Compound & System & Theory & Remark & Defect level (0/-1) above E$_{V}$ of a-InGaZnO$_{4}$ [eV] \\
\hline
an O vacancy near the interface of amorphous SiO2 on amorphous InGaZnO4 (model 2) & 1.7 Å into the amorphous SiO2 from interface 1 & HSE06 hybrid DFT & one site in one model; one charge is only metastable; includes a wider rearrangement of the stack; this method missed its lab check & 3.98 \\